compound  space group  system  theory  remark  result
non-crystalline In-Ga oxide of metal composition In:Ga = 1:2  -  O atom (bonded to 2 In and 2 Ga at 1.88 to 2.61 Å), non-defective cell, melt-quench realization 7  LAK on r2SCAN geometries  such values missed their lab check; a learned potential made the glass  C_Q (e²qQ/h) of ¹⁷O 3.79 MHz
Ge substituting for Mo in amorphous MoN  -  sample mean, one value per site  PBEsol on r2SCAN geometries  not checked against measurements; a learned potential made the glass; sites were chosen for an easy hop of the host's atom  vacancy binding energy, Eb, with a neighbouring Mo vacancy (positive if attractive) 0.45 eV
bare Rh(111)  -  surface Rh atom (bonded to 9 Rh, and to Cl and W of the adsorbate; 0.1 Å above the adsorbate-free surface's top heavy atom; one of 2 alike) beside the adsorbed product of the step WCl4* → WCl3* + Cl* (earlier: WCl5 dissociates at its bond to Cl), coverage 1.01 per nm²  r2SCAN ΔSCF on r2SCAN+rVV10 geometries  its lab check passed, but had no case like this; the product may have lower forms  BE(Rh 3d5/2) relative to the Fermi edge with single-line experimental calibration 306.78 eV; Rh 3d5/2 CLS relative to the substrate component -0.44 eV; ΔBE_initial(Rh 3d5/2) vs. substrate peak -0.51 eV; final-state relaxation term in BE(Rh 3d5/2) − BE(substrate Rh 3d5/2) 0.07 eV
diamond cubic Si  Fd-3m  Al on Si's site next to N on Si's site, charge -1, Cs symmetry  PBEsol at r2SCAN's lattice  -  average N–Si bond length (2 bonds of the defect N, 64-site supercell, single k-point) 1.827 angstrom; bond length r(Al–N) at the defect centre (64-site cell, one-point Brillouin-zone sampling) 1.959 angstrom